DFT results

La2Hf2O5Te2 [I4/mmm]
functional: r²SCAN and r²SCAN+rVV10
static dielectric constant κ: 15.8

barium triselenide [P-42_1m]
functional: r²SCAN and r²SCAN+rVV10
static dielectric constant κ: 13.3

Y2CS [R-3m]
functional: DFT (r2SCAN)
static dielectric constant κ: 57.9

Pb8Cd(BO3)6 [R-3]
functional: DFT (r2SCAN)
static dielectric constant κ: 17.4

RbMgCl3 [P63/mmc]
functional: r²SCAN and r²SCAN+rVV10
static dielectric constant κ: 7.6

plutonium(III) fluoride [P6_3/mmc]
functional: r²SCAN and HSE06
static dielectric constant κ: 12.6

La5Mo4O16 [P1]
functional: r²SCAN+U and PBEsol+U
static dielectric constant κ: 27.3

MgAl2Se4 [I-42m]
functional: r²SCAN and r²SCAN+rVV10
static dielectric constant κ: 7.4

MnC10O2N8H8 [P-1]
functional: r²SCAN+rVV10 and HSE06
static dielectric constant κ: 4.3

Ba2MgS3 [Pnma]
functional: r²SCAN and r²SCAN+rVV10
static dielectric constant κ: 10.9

AgSbSe2F6 [C2/c]
functional: DFT (r2SCAN)
static dielectric constant κ: 6.6

Cs2MnSnTe4 [Fddd]
functional: r²SCAN+rVV10 and PBEsol+U
static dielectric constant κ: 9.9

Cu2ZnSiTeSe3 [Cm]
functional: DFT (r2SCAN)
static dielectric constant κ: 11.4

alpha-strontium metatantalate
functional: DFT (r2SCAN)
static dielectric constant κ: 46.5
measured: SrTa2O6 (phase not stated): static permittivity = 110

YInWO6 [P4_2nm]
functional: DFT (r2SCAN)
static dielectric constant κ: 27.1

MnFeF5 [C2/c]
functional: r²SCAN+U and HSE06
static dielectric constant κ: 11.8